MnHfO3 in R3c, neutral Hf-on-Mn antisite, 40-atom cell, from the pure elements | LDA (remark: doubtful) | formation enthalpy: -2.2 eV
trigonal Te (0001) surface in #152, 11.9 Å film | r²SCAN | mean distance to the closest neighbouring atom: 3.068 Å | slab thickness between the outermost nuclei: 9.208 Å | smallest interatomic separation: 3.063 Å
monoclinic GaN in #12 | r²SCAN | lattice parameter along the a axis: 5.476 Å | length of lattice vector b: 3.160 Å | c: 5.839 Å | density: 5.796 g/cm^3 | mean distance to the closest neighbouring atom: 1.755 Å | N–neighbour distance averaged over the 4 closest atoms: 1.871 Å; vs experimental value: GaN (hexagonal, P63mc): density = 6.1 g/cm³ (293 K)
trigonal TiSnS3Se in #156, V_S (q = 0) (site 3 of 3), 24-atom cell, from the pure elements | LDA (remark: doubtful: it includes the strain energy of another functional's geometry) | formation enthalpy: 2.3 eV